Computed values

Si(100)-(2×1):H with one H per dimer atom, reaction Si-H* + SnCl4 → Si-Cl* + SnHCl3, supercell area of 1.18 nm² by HSE06-D3(BJ)//r²SCAN+rVV10 with a ωB97M-V cluster correction (remark: not checked against measurements) -> ΔE, separated reactants → adsorbed products -0.68 eV, overall reaction energy, separated reactants to separated products -0.27 eV, E_des of the gaseous product 0.41 eV
surface reaction SiH4* → SiH3* + H* on the Si-terminated PtSi(011) surface (axes b < a < c) by rev-vdW-DF2 (remark: not checked against measurements) -> reaction energy with each species adsorbed separately -1.32 eV
a-SiO2 surface, OH coverage 4.1 nm⁻², reaction O-H* + (O)2Hf(NEtMe)2* → (O)3Hf(NEtMe)* + HNEtMe (later ligand exchange; following O-H* + Hf(NEtMe)4 → O-Hf(NEtMe)3* + HNEtMe and then O-H* + O-Hf(NEtMe)3* → (O)2Hf(NEtMe)2* + HNEtMe; the grafted Hf is bonded to two O of the surface), surface supercell of 1.45 nm² by RPBE//r²SCAN+rVV10 (remark: not checked against measurements; may be largely strain; one patch of a glass that a learned potential made) -> reaction energy including product desorption -0.44 eV, surface reaction energy excluding product desorption -0.65 eV, desorption energy of the gas-phase product 0.21 eV
*MoCl5 + *H → *MoCl4 + *HCl on Mo(110) by optB88-vdW//rev-vdW-DF2 (remark: this method puts whole depositions too far uphill) -> reaction energy with each species adsorbed separately 1.05 eV
AlN(10-10), with one NH2 on each top Al and one H on each top N, reaction N-H* + N-AlCl2* → (N)2AlCl* + HCl (later ligand exchange; following N-H* + AlCl3 → N-AlCl2* + HCl; the grafted Al is bonded to one N and two NH2 of the surface), 0.93 nm² cell by HSE06-D3(BJ)//r²SCAN+rVV10 (remark: not checked against measurements) -> ΔE_rxn (separated products, best site found) 2.72 eV
bare Cu(111), reaction MoCl5 → MoCl4* + Cl* at a full inhibitor layer of butylphosphonic acid (bound by BuPO3H2 → PC4H10O3* + ½ H2; 5.4 per nm²), less one molecule per cell,, 1.48 nm² cell by optB88-vdW//r²SCAN+rVV10 (remark: not checked against measurements; the inhibitors move aside, over an unknown barrier; the reference layer relaxed to a lower form) -> ΔE, separated reactants → adsorbed products -0.91 eV
Ru(0001) bearing 1.0 terrace Cl per nm², etch step *RuCl + *Cl → RuCl2(g) (the Ru is an adatom, and takes Cl from the terrace), cell area 1.01 nm² by rev-vdW-DF2//r²SCAN+rVV10 (remark: not checked against measurements; the open-shell product is less sure) -> ΔE to the separated products 5.50 eV, desorption energy of the volatile product 5.28 eV
dissociation of adsorbed SiH2N(CH3)2 into adsorbed N(CH3)2 and SiH2 on the Si-terminated C54 TiSi2(111) surface by optB88-vdW//rev-vdW-DF2 (remark: not checked against measurements) -> reaction energy with each species adsorbed separately 0.32 eV
decomposition of adsorbed CHCHC to adsorbed CHC and adsorbed CH on N/Ti-terminated TiN(100) by optB88-vdW//rev-vdW-DF2 (remark: not checked against measurements) -> reaction energy with each species adsorbed separately 1.20 eV
NH2/NH-terminated amorphous Si3N4 (4.3 NH2/nm², 4.3 NH/nm²), reaction Ta(NtBu)(NMe2)3 → TaC10H27N4* (in which the surface's N-Si bond parts; Ta(NtBu)(NMe2)3 = (tert-butylimido)tris(dimethylamido)tantalum), supercell area of 1.16 nm² by ωB97M-V//r²SCAN+rVV10 (remark: not checked against measurements; its edge-sharing tetrahedra may be unusually reactive; one patch of a glass that a learned potential made; other bonds change too; the slab has a lower form) -> ΔE, separated reactants → adsorbed products -1.66 eV
reaction H2* → 2 H* on Al-terminated θ-CuAl2(001) precovered with 2.7 (Cp) per nm², A = 1.83 nm² by RPBE//rev-vdW-DF2 (remark: not checked against measurements) -> reaction energy with each species adsorbed separately 0.20 eV
*IrH(CO)2 → *Ir(CO)2 + *H over Ir(111) by RPBE//rev-vdW-DF2 (remark: this method puts whole depositions too far uphill) -> reaction energy with each species adsorbed separately 0.03 eV
W(110) (clean surface), reaction HfCpCl3 → Hf(C5H5)Cl2* + Cl* (HfCpCl3 = trichloro(cyclopentadienyl)hafnium) at a full inhibitor layer of bis(dimethylamino)dimethylsilane (bound by SiMe2(NMe2)2 → SiC4H12N* + C2H6N*; 1.3 per nm²), less one molecule per cell,, supercell area of 1.48 nm² by r²SCAN+rVV10 (remark: not checked against measurements) -> ΔE, separated reactants → adsorbed products -2.84 eV
hydrogenated amorphous silicon carbonitride (a-SiCN:H, 39 at.% H, Si36N22C28H54 cell), reaction Si-N + HCl → Si-Cl + H-N of one molecule with one Si-N bond, local environment of one bond chosen for a low-lying saddle point: length 1.77 Å, target Si attached to 2 N and 2 C, departing N attached to 1 H and 2 Si at 116° and 118° relative to the bond by PBE0-D3(BJ) on r²SCAN+rVV10 geometries (remark: the same calculation in r2SCAN+rVV10 missed its lab check on reaction energies; the glass is a bond-switching model; the molecule falls apart with no barrier; the attacked bond doesn't fully break) -> ΔrE relative to the infinitely separated molecule and glass, negative if exoergic -0.97 eV
amorphous WO3 with 4.1 OH/nm² (model of the native oxide on W), reaction [C4H12NSi]H* + HfCl4 → [C4H12NSi]HfCl3* + HCl at a full inhibitor layer of bis(dimethylamino)dimethylsilane (bound by SiMe2(NMe2)2 + 2 H* → SiC4H13N* + C2H7N; 2.0 per nm²), supercell area of 1.46 nm² by rev-vdW-DF2//r²SCAN+rVV10 (remark: not checked against measurements; a product has no bond to the surface, and might desorb; one patch of a glass that a learned potential made; other bonds change too; the reference layer relaxed to a lower form) -> overall reaction energy, separated reactants to separated products 0.41 eV
hydroxylated rutile SnO2 (110) surface with terminal and bridging OH densities of 4.7 and 4.7 nm⁻² respectively, reaction O-H* + InCl3 → O-InCl2* + HCl (first ligand exchange), surface supercell of 1.29 nm² by r²SCAN+rVV10 (remark: not checked against measurements; other bonds change too; sensitive to the slab's thickness) -> reaction energy ΔE, separated reactants → separated products -0.55 eV, reaction energy ΔE, separated reactants → adsorbed products (before desorption) -0.83 eV, desorption energy of the gas-phase product 0.28 eV
dissociation of SiI3N(C(CH3)(NCH(CH3)2))(CH(CH3)2)* into SiI2N(C(CH3)(NCH(CH3)2))(CH(CH3)2)* and I* on Co/Si-terminated CoSi(100) by r²SCAN+rVV10//rev-vdW-DF2 (remark: not checked against measurements; an adsorbate has partly split; a lower, chelated state may have been missed; the slab's lower magnetic state isn't used) -> reaction energy with each species adsorbed separately -1.13 eV
Al(CH3)2* + RuCl4* → Al(CH3)2Cl* + RuCl3* step on the (100) surface of RuAl with Al termination by rev-vdW-DF2 (remark: this method puts whole depositions too far uphill; a bond is so stretched that an adsorbate may be little more than its pieces) -> reaction energy with each species adsorbed separately -0.76 eV
elementary step CH3CH* → CH3C* + H* on the Si-terminated (210) surface of TiSi (cell with b < c < a) by rev-vdW-DF2 (remark: not checked against measurements) -> reaction energy with each species adsorbed separately 0.39 eV
decomposition CH2NH2* → CH2NH* + H* over MnP-structured RhSi (011), Si termination, axes b < a < c by rev-vdW-DF2 (remark: not checked against measurements) -> reaction energy with each species adsorbed separately 0.20 eV
clean GaN(10-10), with one Sc atom in the nearest like top site that isn't bonded to the site, reaction NH3(g) → NH2* + H* (dissociative adsorption; NH2 goes to the Ga atom and H to the N atom) at two bonded surface atoms (bare Ga and bare N), 1.32 nm² cell by ωB97M-V//r²SCAN+rVV10 (remark: not checked against measurements) -> reaction energy from separated reactants to product -2.94 eV
the reaction NbF* + H* → Nb* + HF* on Si-terminated NbSi2(10-12) by RPBE//rev-vdW-DF2 (remark: this method puts whole depositions too far uphill; the surface itself rearranges) -> reaction energy with each species adsorbed separately 2.29 eV
F-terminated α-Al2O3(0001) (15.3 F/nm²), ligand transfer F* + TiCl4 → Cl* + TiFCl3, which hands Cl to a top Al atom (originally bonded to 3 O and 3 F), cell area 1.37 nm² by RPBE//r²SCAN+rVV10 (remark: not checked against measurements; a surface atom is also pulled from its site; the product has a lower form) -> overall reaction energy, separated reactants to separated products 1.97 eV, desorption energy of the volatile product -0.27 eV
Si0.75Ge0.25(001)-(2×1) with H background coverage around the reaction site, reaction Cl* + H* → HCl(g) (recombinative desorption) at the two atoms of one dimer (Si-Cl and Si-H), surface supercell of 2.41 nm² by ωB97M-V//r²SCAN+rVV10 with a CCSD(T) cluster correction (remark: not checked against measurements; one random arrangement of the alloy) -> reaction energy including product desorption 3.01 eV, surface reaction energy excluding product desorption 2.83 eV, desorption energy of the gas-phase product 0.18 eV
amorphous silicon nitride with 20 at.% incorporated H (SiN:H, simulated as Si44N62H26), reaction Si-N + HBr → Si-Br + H-N of one molecule with one Si-N bond, at one 1.79 Å bond picked for a low product and as typical, with the attacked Si bonded to 1 H and 3 N, and the leaving N to 1 H and 2 Si at angles of 109° and 136° to the bond by r²SCAN+rVV10 (remark: this method missed its lab check on reaction energies; the glass is a bond-switching model; the molecule falls apart with no barrier; includes a lasting rearrangement of the glass) -> ΔrE relative to the infinitely separated molecule and glass, negative if exoergic -1.27 eV
SiClI2* → SiI2* + Cl* on the Si-terminated TaSi2(10-12) surface by optB88-vdW//rev-vdW-DF2 (remark: not checked against measurements) -> reaction energy with each species adsorbed separately -0.13 eV
reaction ScHCp2* → ScCp2* + H* on Al/Sc-terminated Al3Sc(111) by RPBE//rev-vdW-DF2 (remark: this method puts whole depositions too far uphill) -> reaction energy with each species adsorbed separately -0.10 eV
Ta(CH3)2(NH3)Cl2* → Ta(CH3)2Cl2* + NH3* on the N-terminated ε-TaN(10-11) surface by rev-vdW-DF2 (remark: this method puts whole depositions too far uphill) -> reaction energy with each species adsorbed separately -0.84 eV
the reaction C2H2* → 2 CH* on Si-terminated CoSi2(111) by optB88-vdW//rev-vdW-DF2 (remark: not checked against measurements) -> reaction energy with each species adsorbed separately 1.86 eV
Al(CH3)* → Al* + CH3* on Ni(111) by optB88-vdW//rev-vdW-DF2 (remark: this method puts whole depositions too far uphill) -> reaction energy with each species adsorbed separately 0.68 eV
reaction Al(CH3CH(CH2)CH3)3* → Al(CH3CH(CH2)CH3)2* + CH3CH(CH2)CH3* on Al-terminated γ-TiAl(110) by rev-vdW-DF2 (remark: this method puts whole depositions too far uphill) -> reaction energy with each species adsorbed separately -0.36 eV
the reaction CH2NH* → CHNH* + H* on Mo/Si-terminated tetragonal MoSi2(110) by r²SCAN+rVV10//rev-vdW-DF2 (remark: not checked against measurements) -> reaction energy with each species adsorbed separately 0.01 eV